Calculated properties

Ti-O hydrolysis step in acidic wet etching of TiO2 (modeled by the Ti(OH)2F-OTi(OH)3 cluster) with aqueous H3O⁺, extra explicit H2O: 3, etchant: 1 mol/L, reaction type: hydrolysis by r²SCAN-D4/SMD//B3LYP-D4 (remark: this method missed its lab check; the change with temperature is unreliable; the metal has fewer neighbors than in many solids, so may react far more easily than its film; the metal may hold too few waters; ωB97M-V's barriers on metals are below measured ones; forms with a further bridge, which can be much lower, were left out) → log10 of the Eyring rate per bond in s⁻¹ (80 °C, 1 mol/L of etchant) 4.7, log10 of the Eyring rate per bond in s⁻¹ (160 °C, 1 mol/L of etchant) 6.2
aqueous Si-O scission with HF2⁻ as the etching species (SiF3-OSiH3 cluster for SiO2), associative pathway, 4 additional explicit waters, etchant concentration 1 mol/L by LC-ωPBE-D3(BJ)/SMD//B3LYP-D4 (remark: this method missed its lab check; the change with temperature is unreliable) → log10 of the Eyring rate per bond in s⁻¹ (80 °C, 1 mol/L of etchant) 6.8
aqueous Ge(OH)3-OSiH3 + H3PO4 reaction (Ge–O cleavage, SiGe oxide cluster model), associative pathway, 4 additional explicit waters, etchant concentration 1 mol/L by ωB97M-V/C-PCM//B3LYP-D4 (remark: this method missed its lab check; the change with temperature is unreliable) → log10 of the Eyring rate per bond in s⁻¹ (80 °C, 1 mol/L of etchant) 3.3, log10 of the Eyring rate per bond in s⁻¹ (160 °C, 1 mol/L of etchant) 2.9
aqueous Si-N scission with HF2⁻ as the etching species (Si(NH2)3-NHBH2 cluster for SiBN), associative pathway, 3 additional explicit waters, etchant concentration 1 mol/L by ωB97M-V/C-PCM//B3LYP-D4 (remark: this method missed its lab check; the change with temperature is unreliable; probably overstates the barrier, as another protonated group would leave first; ωB97M-V's Si-N barriers are far below those from measured etch rates) → log10 of the Eyring rate per bond in s⁻¹ (80 °C, 1 mol/L of etchant) 0.0
cleavage of the Sn-O bond in SnF3-OSi(OH)3 (a model cluster for Sn silicate) by aqueous HCl, pathway with the new ligand coordinating to the metal first, 3 additional explicit waters, preformed etchant complex at 1 mol/L by ωB97M-V/C-PCM//B3LYP-D4 (remark: this method missed its lab check; the change with temperature is unreliable; the metal has fewer neighbors than in many solids, so may react far more easily than its film; the metal may hold too few waters; ωB97M-V's barriers on metals are below measured ones; forms with a further bridge, which can be much lower, were left out) → log10 of the Eyring rate per bond in s⁻¹ (80 °C, 1 mol/L of preassociated etchant) 6.6
neutral hydrolysis of the B–O bond of the borosilicate glass model cluster B(OH)2–OSi(OH)3 in water, no added explicit waters, c(etchant) = 1 mol dm⁻³, adduct-free direct pathway by DLPNO-CCSD(T)/CBS//B3LYP-D4 plus ωB97M-V/SMD solvation (remark: this method missed its lab check; the change with temperature is unreliable) → log10 of the Eyring rate per bond in s⁻¹ (80 °C, in pure water) -10.1, log10 of the Eyring rate per bond in s⁻¹ (160 °C, in pure water) -6.8
Si-Si bond cleavage in SiH2(SiH3)-SiH3 (a cluster model of silicon) by HF2⁻ in aqueous solution, associative pathway, 6 additional explicit waters, etchant concentration 1 mol/L by LC-ωPBE-D3(BJ)/SMD//B3LYP-D4 (remark: this method missed its lab check; the change with temperature is unreliable; rough, as its top isn't a saddle) → log10 of the Eyring rate per bond in s⁻¹ (80 °C, 1 mol/L of etchant) -7.4
aqueous-phase rupture of the Si–Ge linkage in Si(GeH3)3-GeH3, a cluster mimicking SiGe, by OH⁻ in the presence of N(CH3)4⁺, 3 extra explicit H2O, [preassociated etchant] = 1 M, associative mechanism by LC-ωPBE-D3(BJ)/SMD//B3LYP-D4 (remark: this method missed its lab check; the change with temperature is unreliable; ωB97M-V's barriers for Ge and SiGe are far above those from measured etch rates) → log10 of the Eyring rate per bond in s⁻¹ (80 °C, 1 mol/L of preassociated etchant) 2.0
Si–N scission reaction between F⁻ and a water-solvated silicon nitride cluster (Si(NH2)3-NH2), associative pathway, 2 additional explicit waters, etchant concentration 1 mol/L by PBE0-D3(BJ)/SMD//B3LYP-D4 (remark: this method missed its lab check; the change with temperature is unreliable; ωB97M-V's Si-N barriers are far below those from measured etch rates) → log10 of the Eyring rate per bond in s⁻¹ (80 °C, 1 mol/L of etchant) 1.0
wet chemical oxidation of the Si-Si bond in silicon (cluster model Si(SiH3)2F-SiH3) by aqueous ClO⁻, stepwise oxidative pathway, 1 M etchant, 3 added explicit waters by ωB97M-V/C-PCM//B3LYP-D4 (remark: this method missed its lab check; the change with temperature is unreliable; rough, as its top isn't a saddle; only the oxidant's O transfer was searched, and its Cl transfer may be much faster) → log10 of the Eyring rate per bond in s⁻¹ (80 °C, 1 mol/L of etchant) 6.6
the aqueous cleavage of the Si-N bond of SiF3-NHSiH3 (a cluster model of silicon nitride) by acetic acid, 3 further explicit waters, etchant at 1 mol/L, associative path by ωB97M-V/C-PCM//B3LYP-D4 (remark: this method missed its lab check; another of the molecules may react from a side branch more easily; ωB97M-V's Si-N barriers are far below those from measured etch rates) → log10 of the Eyring rate per bond in s⁻¹ (25 °C, 1 mol/L of etchant) 4.1
Ge(SiH3)3–SiH3 + H2O (aqueous Ge–Si cleavage assisted by H3PO4, SiGe cluster model), direct reaction in 1 M etchant without forming an adduct, 3 extra explicit solvent waters by PBE0-D3(BJ)/SMD//B3LYP-D4 (remark: this method missed its lab check; the change with temperature is unreliable; ωB97M-V's barriers for Ge and SiGe are far above those from measured etch rates) → log10 of the Eyring rate per bond in s⁻¹ (80 °C, 1 mol/L of etchant) -18.1, log10 of the Eyring rate per bond in s⁻¹ (160 °C, 1 mol/L of etchant) -13.9